TiI4* + Al* -> TiI3* + AlI* step on the Al-terminated Al3Ti(110) slab / harmonic transition-state theory on r²SCAN+rVV10//rev-vdW-DF2 (remark: the same calculation in rev-vdW-DF2 missed its lab check on barriers; may include the slab's own magnetism) / lg(kf/s⁻¹) at 200 °C, site-normalised, unit coverages 9.0 / lg(kf/s⁻¹) at 300 °C, site-normalised, unit coverages 9.7 / lg(kf/s⁻¹) at 400 °C, site-normalised, unit coverages 10.2 / lg(k_rev/s⁻¹) at 300 °C, site-normalised, unit coverages 7.0